Simulation summary

| Crystal | Space group | Case | Method | Remark | Result | lab value |
|---|---|---|---|---|---|---|
| Ta3NbO10 | Cm | - | TM | doubtful | hole conductivity effective mass (directional harmonic mean) 2.099 m0 | - |
| ScWN3 | C2/m | - | DFT-PBEsol | doubtful: the gap is so narrow that the bands may be inverted | hole conductivity effective mass (directional harmonic mean) 1.452 m0 | - |
| LaAlF6 | Fm-3m | uniaxially strained by -2% along [110] | DFT-PBEsol | doubtful | hole conductivity effective mass (directional harmonic mean) 5.597 m0 | - |
| Rb3KZn2Pb2 | Pm | -1.5% (001) biaxial strain | GLLB-SC | - | hole conductivity effective mass (directional harmonic mean) 1.492 m0 | - |
| BaSrLaTaO6 | Cm | -1.5% uniaxial strain along [001] | DFT-PBEsol | doubtful | hole conductivity effective mass (directional harmonic mean) 3.284 m0 | - |
| PbSiOSe2 | P212121 | - | DFT-r2SCAN | - | hole conductivity effective mass (directional harmonic mean) 1.005 m0; shear modulus (VRH average) 15.74 GPa; isotropic Young's modulus in the Voigt–Reuss–Hill (VRH) scheme 41.01 GPa; Poisson's ratio from the Hill-averaged bulk and shear moduli 0.303; longitudinal sound velocity v_l (polycrystalline) 3.204 km s⁻¹ | - |
| CdAlNO | Pmc21 | - | DFT (LDA) | - | hole conductivity effective mass (directional harmonic mean) 1.024 m0 | - |
| C22H12S4 | P-1 | - | SG4 | doubtful | hole conductivity effective mass (directional harmonic mean) 4.091 m0 | - |
| Ba2ZnO3 | Immm | - | DFT-PBEsol | - | hole conductivity effective mass (directional harmonic mean) 1.456 m0 | - |
| TlInCl6 | C2 | - | mBEEF | doubtful | hole conductivity effective mass (directional harmonic mean) 2.580 m0 | - |
| InAl2P2As | P3m1 | lattice fixed to that of GaAl2P2As | MVS | - | hole conductivity effective mass (directional harmonic mean) 0.393 m0 | - |
| TiPdGe | F-43m | - | DFT-PBEsol | - | hole conductivity effective mass (directional harmonic mean) 0.836 m0; relative energy E_rel (reference: Pnma structure) 117.3 meV per atom | - |
| Al5PAs4 | Imm2 | - | LAK | - | hole conductivity effective mass (directional harmonic mean) 0.352 m0 | - |
| NaYO2 | R-3m | - | DFT-HSE06 | doubtful | hole conductivity effective mass (directional harmonic mean) 2.574 m0 | - |
| chalcopyrite ZnSiP2 | I-42d | - | DFT-PBEsol | - | hole conductivity effective mass (directional harmonic mean) 0.269 m0 | hole mass = 0.4 m_e (300 K, Hall effect) |
| C3H9ClGe | P21/m | at 4 GPa | rVV10 | - | hole conductivity effective mass (directional harmonic mean) 1.350 m0 | - |
| Al2Ti2O7 | C2/c | - | revTPSS | doubtful | hole conductivity effective mass (directional harmonic mean) 2.700 m0 | - |
| Pb3S2Te | C2/c | - | AM05 | - | hole conductivity effective mass (directional harmonic mean) 0.134 m0 | - |
| Ag2B2SSe3 | C2 | C2-ordered, unlike-pair fraction 33% | DFT-PBEsol | doubtful | hole conductivity effective mass (directional harmonic mean) 0.693 m0 | - |
| NaTlGeF6 | F-43m | - | DFT (LDA) | doubtful | hole conductivity effective mass (directional harmonic mean) 1.427 m0 | - |
| BeCd5S6 | P3m1 | - | DFT-PBEsol | - | hole conductivity effective mass (directional harmonic mean) 0.399 m0 | - |
| Pb4SbBr5 | C2/m | - | DFT-r2SCAN | - | hole conductivity effective mass (directional harmonic mean) 0.244 m0 | - |
| SnC2N4 | Pn-3m | - | DFT-PBEsol | doubtful | hole conductivity effective mass (directional harmonic mean) 1.922 m0 | - |
| MnS | I-4m2 | - | SCAN | - | hole conductivity effective mass (directional harmonic mean) 1.261 m0; highest spin moment of any atom 4.167 μB | MnS (α, Fm-3m): ordered moment = 5 μB (for Mn, 4.2 K) |